Calculations on tetragonal hafnium nickel aluminum arsenide Hf<sub>2</sub>Ni<sub>2</sub>AlAs (I-42d, No. 122) with DFT-HSE06 yield a bulk modulus of 146 GPa.

Calculations on monoclinic ordered TaSe<sub>1.25</sub>S<sub>0.75</sub> (Cm, No. 8) with rVV10 yield a bulk modulus of 42 GPa.

With DFT-r2SCAN, we obtain for orthorhombic Ti-Nb-Zn compound Ti<sub>5</sub>NbZn<sub>6</sub> (Immm, No. 71) (remark: doubtful) a bulk modulus of 122 GPa.

Calculations on trigonal BaAlP<sub>2</sub>O<sub>8</sub> (P-3m1, No. 164) with DFT-PBEsol yield a bulk modulus of 82 GPa.